Task: estimate the r2SCAN meta-GGA result for Hf substituting for Zr (13-fold site) in Zr6Sn2O (P4/mnc) (1 in 24) (remark: doubtful: two programs disagree under PBEsol).
Answer: mean distance from the doped site to its nearest neighbour 2.356 Å

Q: What does r2SCAN meta-GGA give for Ge substituting for O (site 3 of 3) in BaNb2O6 (Pbam) (8.33% Ge)?
A: The mean distance from the doped site to its nearest neighbour is 1.942 Å and the change in volume per atom is 6.416 %.

Q: What does r2SCAN meta-GGA give for Se substituting for Br (next to 1 Li) in LiSnBr3 (P-1) (1 in 18) (remark: doubtful: a label or description may not fit the structure that was computed)?
A: The mean distance from the doped site to its nearest neighbour is 2.580 Å.

Task: estimate the GGA-PBEsol result for Cl substituting for F (site 5 of 5) in AgSeF5 (Cc) (1 in 20) (remark: doubtful: a label or description may not fit the structure that was computed).
Answer: mean distance from the doped site to its nearest neighbour 2.416 Å

Q: What does r²SCAN+D3(BJ) give for the point defect I_S (site 2 of 3) in monoclinic As2S5 (C2/c) (1/20 substitution)?
A: The mean distance from the doped site to its nearest neighbour is 2.545 Å and the change in volume per atom is 6.144 %.

Task: estimate the HSE06 hybrid DFT result for the point defect Se_O (site 3 of 4) in monoclinic NaH2S2O4 (C2) (with 6.25% selenium).
Answer: mean distance from the doped site to its nearest neighbour 2.113 Å and change in volume per atom 9.504 %

Q: What does GGA-PBEsol give for the point defect Bi_Cu in 2H β-CuCNS (1/8 substitution)?
A: The mean distance from the doped site to its nearest neighbour is 2.414 Å.

Q: What does r2SCAN meta-GGA give for S substituting for O (next to 1 W) in Bi6WO12 (R-3) (1 in 24) (remark: doubtful: a label or description may not fit the structure that was computed)?
A: The mean distance from the doped site to its nearest neighbour is 2.539 Å.